First-principles data

AgAl [P63/m], (0001) surface, 9.4 Å slab
functional: GGA-PBEsol
surface energy per unit area: 0.85 J/m^2

TaAl7 [Fm-3m], v_Al^0 (next to 12 Al), calculated in a cell of 64 atoms
functional: HSE
DOS within ~0.4 eV of E_F: 0.520 states/eV per atom

RuCo2Al3 [P4/mmm]
functional: DFT-LDA
remark: doubtful: it includes the strain energy of another functional's geometry
formation energy per atom: -0.65 eV per atom

tetragonal pentatantalum trisilicide
functional: GGA-PBEsol
DOS within ~0.4 eV of E_F: 0.363 states/eV per atom

PdPtGe [I-4m2], (100) surface, 7.9 Å slab
functional: r²SCAN
surface energy per unit area: 1.32 J/m^2

BaI4 [P-1], (100) surface, 17.2 Å slab
functional: GGA-PBEsol
calculated lowest direct bandgap: 1.585 eV

Mg3Y3Zn2Al, (10-10) film, about 13 Å thick (on the ordered crystal's own axes), with Gd for the outermost Y
functional: GGA-PBEsol
net magnetization: 0.91 μB/atom

Pt2Ni4Al5Ga [I4mm], close pair
functional: PET-MAD-S 1.6 (machine-learned potential)
defect pairing energy (negative when pairing is favourable): 0.163 eV